| Formula | Space group | expt. | Functional | Result |
|---|---|---|---|---|
| orthorhombic Y3Co13Al2 intermetallic | No. 65 | - | r2SCAN | ρ_calc 7.06 g/cm³; energy relative to competing phases 21 meV per atom; cohesive energy 4.69 eV per atom; D(E_F) 0.68 per eV per atom |
| Ni3N | P6322 | Ni3N (hexagonal, P6322): density = 7.66 g/cm³ | r²SCAN+rVV10 | ρ_calc 8.30 g/cm³; cohesive energy 4.88 eV per atom; D(E_F) 0.521 per eV per atom |
| orthorhombic zirconium nitride Zr4N5 | No. 63 | - | r2SCAN | ρ_calc 6.53 g/cm³; cohesive energy 7.04 eV per atom; D(E_F) 0.109 per eV per atom |
| orthorhombic calcium molybdenum oxide Ca2MoO4 | No. 55 | - | r2SCAN | ρ_calc 4.50 g/cm³; cohesive energy 5.78 eV per atom |
| monoclinic zinc tungsten oxide Zn3WO6 | No. 15 | - | r2SCAN | ρ_calc 7.01 g/cm³; energy relative to competing phases 56 meV per atom; cohesive energy 4.83 eV per atom |
| monoclinic chromium ruthenium sulfide Cr2RuS5 | No. 15 | - | r²SCAN+rVV10 | ρ_calc 4.71 g/cm³; cohesive energy 4.55 eV per atom |
| orthorhombic zirconium germanide ZrGe3 | No. 63 | - | r2SCAN | ρ_calc 6.49 g/cm³; energy relative to competing phases 161 meV per atom; cohesive energy 4.64 eV per atom; D(E_F) 0.29 per eV per atom |
| In7Pa3O18 | P-1 | - | r2SCAN | ρ_calc 8.06 g/cm³; energy relative to competing phases 83 meV per atom; cohesive energy 5.63 eV per atom |
| tetragonal mercury zinc selenide HgZnSe2 | No. 122 | - | r2SCAN | ρ_calc 6.81 g/cm³; energy relative to competing phases 9 meV per atom; cohesive energy 2.29 eV per atom |
| monoclinic As4Te4 | No. 14 | - | r²SCAN+rVV10 | ρ_calc 5.26 g/cm³; energy relative to competing phases 69 meV per atom; cohesive energy 2.72 eV per atom |
| monoclinic Si3B10C | No. 8 | - | r2SCAN | ρ_calc 2.52 g/cm³; energy relative to competing phases 109 meV per atom; cohesive energy 5.93 eV per atom |
| Mn4AgAl3 | P4/mmm | - | PBEsol | ρ_calc 6.83 g/cm³; energy relative to competing phases 11 meV per atom; D(E_F) 0.63 per eV per atom |